cubic Pb$_{3}$NSb in Pm-3m was studied in r2SCAN, where its theoretical band gap equals 0.0 eV. orthorhombic ordered In$_{0.5}$Ga$_{0.5}$As in Aem2 ([001] axis strained uniaxially by -0.5%) was studied in PBE0, where its theoretical band gap equals 1.5 eV. Experimentally, In0.5Ga0.5As (alloy, F-43m) has a band gap of 0.72 eV (polycrystal, 300 K, direct, n = 5e16 to 2.5e18 cm-3, photoconductivity).